Computed values

Compound & Space group & Theory & Remark & Highest optical phonon frequency at Γ [cm⁻¹] \\
\hline
NbPd2 & Immm & PET-MAD-S 1.6 (machine-learned potential) & without LO-TO splitting & 201 \\
BaCa2S3 & P-3m1 & DFT (PBEsol) & without LO-TO splitting & 299 \\